AlIn3N4 (space group P-43m), neutral O interstitial, 32-atom cell by DFT (PBEsol) → displacement d_max of the most displaced host atom 0.764 Å
tungsten phosphide (space group P-6m2, No. 187), neutral carbon in an interstitial position, 36-atom supercell by DFT (PBE) → displacement d_max of the most displaced host atom 0.166 Å
Ti2CN (space group R-3m), neutral O interstitial, 28-atom cell by DFT (LDA) → displacement d_max of the most displaced host atom 0.224 Å
palladium, neutral oxygen in an interstitial position, 27-atom supercell by DFT (PBE) → displacement d_max of the most displaced host atom 0.223 Å
AlB2-type niobium diboride, neutral nitrogen in an interstitial position, 24-atom supercell by DFT (r2SCAN) → displacement d_max of the most displaced host atom 0.297 Å
tetragonal Zr2Fe, neutral hydrogen in an interstitial position, 24-atom supercell by DFT (r2SCAN) → displacement d_max of the most displaced host atom 0.040 Å
rutile ZnF2 (space group P42/mnm), neutral F interstitial, 24-atom cell by DFT (PBEsol) → displacement d_max of the most displaced host atom 0.928 Å
ordered W0.6Mo0.4N (space group Cm, No. 8), neutral boron in an interstitial position, 30-atom supercell by DFT (r2SCAN) → displacement d_max of the most displaced host atom 0.799 Å
Cu2AlGaS4 (space group P-3m1), neutral F interstitial, 32-atom cell by DFT (PBE) → displacement d_max of the most displaced host atom 0.181 Å
Ca2AsCl (space group P3m1, No. 156), neutral native chlorine interstitial, 36-atom supercell by DFT (PBEsol) → displacement d_max of the most displaced host atom 0.616 Å
TiCoGa5 (space group P4/mmm, No. 123), neutral native gallium interstitial, 28-atom supercell by DFT (PBE) → displacement d_max of the most displaced host atom 0.183 Å
Mg6SiGe2 (space group Immm), neutral Si interstitial, 36-atom cell by DFT (PBEsol) → displacement d_max of the most displaced host atom 0.117 Å
Ga2Al5 (space group R-3m, No. 166), neutral native gallium interstitial, 28-atom supercell by DFT (PBE) → displacement d_max of the most displaced host atom 1.273 Å
Hg2Zn3S5 (space group P1), neutral H interstitial, 30-atom cell by DFT (PBEsol) → displacement d_max of the most displaced host atom 0.860 Å
FeNbS4 (space group P-6m2, No. 187), neutral hydrogen in an interstitial position, 24-atom supercell by rVV10 → displacement d_max of the most displaced host atom 0.140 Å
MoSSe (space group P63mc, No. 186), neutral native sulfur interstitial, 24-atom supercell by PBE+D3(BJ) → displacement d_max of the most displaced host atom 0.990 Å
RhIr3O8 (space group P2/m, No. 10), neutral nitrogen in an interstitial position, 24-atom supercell by DFT (PBE) → displacement d_max of the most displaced host atom 1.152 Å
NbC (space group F-43m), neutral H interstitial, 32-atom cell by DFT (PBEsol) → displacement d_max of the most displaced host atom 0.073 Å
GeBi2Te4 (space group R-3m, No. 166), neutral native germanium interstitial, 28-atom supercell by rVV10 → displacement d_max of the most displaced host atom 0.256 Å
Y2HfSiO7 (space group Cm, No. 8), neutral native hafnium interstitial, 33-atom supercell by DFT (PBEsol) → displacement d_max of the most displaced host atom 0.697 Å
SnPb2CGe2 (space group P3m1, No. 156), neutral tin monovacancy, 24-atom supercell by DFT (PBE) → displacement d_max of the most displaced host atom 2.636 Å
HfSn2GeO8 (space group Cmm2, No. 35), neutral hydrogen in an interstitial position, 24-atom supercell by DFT (PBE) → displacement d_max of the most displaced host atom 0.318 Å
ScTaC2 (space group R-3m, No. 166), neutral native carbon interstitial, 28-atom supercell by DFT (PBE) → displacement d_max of the most displaced host atom 0.443 Å
MgSiAs2 (space group R-3m), neutral Li interstitial, 52-atom cell by DFT (PBEsol) → displacement d_max of the most displaced host atom 0.312 Å
Si2GeO6 (space group C2, No. 5), neutral native silicon interstitial, 36-atom supercell by DFT (PBEsol) → displacement d_max of the most displaced host atom 2.092 Å
ordered WSe1.5Te0.5 (space group P-3m1, No. 164), neutral native tellurium interstitial, 36-atom supercell by rVV10 → displacement d_max of the most displaced host atom 1.929 Å
ordered GeSe0.5Te0.5 (space group P3m1, No. 156), neutral germanium monovacancy (site 4 of 6), 36-atom supercell by DFT (r2SCAN) → displacement d_max of the most displaced host atom 0.278 Å
α-arsenic, neutral hydrogen in an interstitial position, 32-atom supercell by PBE+D3(BJ) → displacement d_max of the most displaced host atom 0.413 Å
HfZr3O8 (space group Amm2), neutral Zr interstitial, 24-atom cell by DFT (PBEsol) → displacement d_max of the most displaced host atom 0.198 Å
ZnGePAs (space group R3m), neutral Zn interstitial, 28-atom cell by DFT (PBE) → displacement d_max of the most displaced host atom 0.177 Å
ordered AlP0.2As0.8 (space group P1, No. 1), neutral native arsenic interstitial, 30-atom supercell by DFT (PBE) → displacement d_max of the most displaced host atom 1.454 Å
MgZn3O4 (space group P3m1), neutral H interstitial, 32-atom cell by DFT (PBEsol) → displacement d_max of the most displaced host atom 0.785 Å